Relaxed structures from a DFT study of atomic H adsorbed on Al/Cu-terminated η2-CuAl(001) (axes b < c < a)

They can include metastable forms and reference structures, such as a clean host or a free molecule. Learned potentials proposed many of the starting structures, and made any amorphous part.

A slab (Al60Cu55H), relaxed in rev-vdW-DF2 with the first 80 atoms held:
116
Lattice="11.861 0 0 -5.7262 10.3872 0 0 0 27.5" pbc="T T F"
Al 3.222 1.439 6
Cu 5.719 1.651 6.026
Al -0.295 3.516 6
Cu 2.202 3.728 6.026
Al 8.048 5.594 6
Cu -1.315 5.806 6.026
Al 4.531 7.671 6
Cu 7.028 7.883 6.026
Al 1.013 9.749 6
Cu 3.511 9.961 6.026
Al 8.217 1.863 6.053
Al 4.699 3.94 6.053
Al 1.182 6.018 6.053
Al -2.335 8.095 6.053
Al 6.008 10.173 6.053
Cu 1.074 1.818 7.314
Cu 9.417 3.895 7.314
Cu 5.9 5.973 7.314
Cu 2.382 8.05 7.314
Cu -1.135 10.128 7.314
Cu 10.333 1.429 7.399
Cu 6.815 3.507 7.399
Cu 3.298 5.584 7.399
Cu -0.219 7.662 7.399
Cu -3.737 9.739 7.399
Al 5.745 1.694 8.638
Al 2.228 3.772 8.638
Al -1.29 5.849 8.638
Al 7.054 7.926 8.638
Al 3.536 10.004 8.638
Al 2.954 0.985 8.86
Al -0.563 3.063 8.86
Al 7.78 5.14 8.86
Al 4.263 7.217 8.86
Al 0.745 9.295 8.86
Al 0.163 0.276 9.083
Al 8.507 2.353 9.083
Al 4.989 4.431 9.083
Al 1.472 6.508 9.083
Al -2.046 8.586 9.083
Cu 7.436 0.541 10.321
Cu 3.919 2.618 10.321
Cu 0.401 4.696 10.321
Cu -3.116 6.773 10.321
Cu 5.227 8.851 10.321
Cu 4.834 0.152 10.406
Cu 1.317 2.229 10.406
Cu -2.201 4.307 10.406
Cu 6.143 6.384 10.406
Cu 2.625 8.462 10.406
Al 9.552 0.107 11.668
Cu 0.189 0.319 11.694
Al 2.686 0.531 11.72
Al 6.035 2.185 11.668
Cu 8.532 2.397 11.694
Al -0.832 2.608 11.72
Al 2.517 4.262 11.668
Cu 5.015 4.474 11.694
Al 7.512 4.686 11.72
Al -1 6.34 11.668
Cu 1.497 6.551 11.694
Al 3.995 6.763 11.72
Al -4.518 8.417 11.668
Cu -2.02 8.629 11.694
Al 0.477 8.841 11.72
Cu 7.404 0.486 12.982
Cu 3.886 2.564 12.982
Cu 0.369 4.641 12.982
Cu -3.148 6.718 12.982
Cu 5.195 8.796 12.982
Cu 4.802 0.097 13.067
Cu 1.284 2.175 13.067
Cu -2.233 4.252 13.067
Cu 6.111 6.33 13.067
Cu 2.593 8.407 13.067
Al 0.214 0.362 14.305
Al 8.557 2.44 14.305
Al 5.04 4.517 14.305
Al 1.523 6.595 14.305
Al -1.995 8.672 14.305
Al 5.791 1.762 14.532
Al 2.269 3.842 14.532
Al -1.249 5.919 14.532
Al 7.09 7.999 14.532
Al 3.545 10.018 14.616
Al 4.32 7.235 14.731
Al 0.733 9.353 14.731
Al 2.981 1.041 14.756
Al -0.529 3.121 14.753
Al 7.816 5.191 14.756
Cu 10.26 1.305 16.035
Cu 6.738 3.376 16.069
Cu 3.213 5.453 16.071
Cu -0.292 7.523 16.071
Cu -3.813 9.607 16.069
Cu 7.722 0.973 16.175
Cu 4.186 3.06 16.179
Cu 0.672 5.153 16.195
Cu -2.857 7.22 16.179
Cu 5.468 9.31 16.175
Al 0.582 0.992 17.122
Al 8.932 3.065 17.122
Al 5.414 5.166 17.109
Al 1.939 7.298 17.115
Al -1.606 9.312 17.109
Cu 4.363 7.395 17.215
Cu 0.854 9.468 17.215
Cu 3.056 1.145 17.261
Al 5.547 1.316 17.312
Cu -0.467 3.225 17.257
Al 2.005 3.388 17.305
Cu 7.872 5.306 17.261
Al -1.518 5.468 17.305
Al 6.82 7.57 17.312
Al 3.383 9.743 17.654
H 3.678 10.243 19.148

A slab (Al60Cu55H), relaxed in rev-vdW-DF2 with the first 80 atoms held:
116
Lattice="11.861 0 0 -5.7262 10.3872 0 0 0 27.5" pbc="T T F"
Al 3.222 1.439 6
Cu 5.719 1.651 6.026
Al -0.295 3.516 6
Cu 2.202 3.728 6.026
Al 8.048 5.594 6
Cu -1.315 5.806 6.026
Al 4.531 7.671 6
Cu 7.028 7.883 6.026
Al 1.013 9.749 6
Cu 3.511 9.961 6.026
Al 8.217 1.863 6.053
Al 4.699 3.94 6.053
Al 1.182 6.018 6.053
Al -2.335 8.095 6.053
Al 6.008 10.173 6.053
Cu 1.074 1.818 7.314
Cu 9.417 3.895 7.314
Cu 5.9 5.973 7.314
Cu 2.382 8.05 7.314
Cu -1.135 10.128 7.314
Cu 10.333 1.429 7.399
Cu 6.815 3.507 7.399
Cu 3.298 5.584 7.399
Cu -0.219 7.662 7.399
Cu -3.737 9.739 7.399
Al 5.745 1.694 8.638
Al 2.228 3.772 8.638
Al -1.29 5.849 8.638
Al 7.054 7.926 8.638
Al 3.536 10.004 8.638
Al 2.954 0.985 8.86
Al -0.563 3.063 8.86
Al 7.78 5.14 8.86
Al 4.263 7.217 8.86
Al 0.745 9.295 8.86
Al 0.163 0.276 9.083
Al 8.507 2.353 9.083
Al 4.989 4.431 9.083
Al 1.472 6.508 9.083
Al -2.046 8.586 9.083
Cu 7.436 0.541 10.321
Cu 3.919 2.618 10.321
Cu 0.401 4.696 10.321
Cu -3.116 6.773 10.321
Cu 5.227 8.851 10.321
Cu 4.834 0.152 10.406
Cu 1.317 2.229 10.406
Cu -2.201 4.307 10.406
Cu 6.143 6.384 10.406
Cu 2.625 8.462 10.406
Al 9.552 0.107 11.668
Cu 0.189 0.319 11.694
Al 2.686 0.531 11.72
Al 6.035 2.185 11.668
Cu 8.532 2.397 11.694
Al -0.832 2.608 11.72
Al 2.517 4.262 11.668
Cu 5.015 4.474 11.694
Al 7.512 4.686 11.72
Al -1 6.34 11.668
Cu 1.497 6.551 11.694
Al 3.995 6.763 11.72
Al -4.518 8.417 11.668
Cu -2.02 8.629 11.694
Al 0.477 8.841 11.72
Cu 7.404 0.486 12.982
Cu 3.886 2.564 12.982
Cu 0.369 4.641 12.982
Cu -3.148 6.718 12.982
Cu 5.195 8.796 12.982
Cu 4.802 0.097 13.067
Cu 1.284 2.175 13.067
Cu -2.233 4.252 13.067
Cu 6.111 6.33 13.067
Cu 2.593 8.407 13.067
Al 0.214 0.362 14.305
Al 8.557 2.44 14.305
Al 5.04 4.517 14.305
Al 1.523 6.595 14.305
Al -1.995 8.672 14.305
Al 5.789 1.761 14.539
Al 2.269 3.825 14.524
Al -1.217 5.916 14.499
Al 7.072 7.99 14.544
Al 3.58 10.072 14.536
Al 4.269 7.276 14.743
Al 2.986 1.026 14.765
Al -0.54 3.122 14.76
Al 7.816 5.204 14.813
Al 0.774 9.349 14.76
Cu 3.206 5.438 16.046
Cu 10.255 1.293 16.084
Cu 6.747 3.372 16.098
Cu -2.852 7.18 16.054
Cu -0.294 7.514 16.083
Cu -3.813 9.571 16.11
Cu 7.708 0.978 16.188
Cu 4.185 3.042 16.173
Cu 0.679 5.123 16.165
Cu 5.506 9.293 16.218
Al 0.6 1.002 17.122
Al 5.391 5.142 17.091
Al 1.913 7.222 17.117
Al -1.614 9.281 17.134
Al 8.939 3.076 17.16
Cu 4.377 7.355 17.242
Cu 3.058 1.131 17.269
Al 5.524 1.297 17.312
Cu -0.458 3.223 17.262
Al 2.016 3.382 17.309
Al -1.485 5.475 17.271
Cu 0.848 9.445 17.265
Al 3.319 9.6 17.312
Cu 7.895 5.31 17.376
Al 6.838 7.525 17.368
H 7.601 6.459 18.579
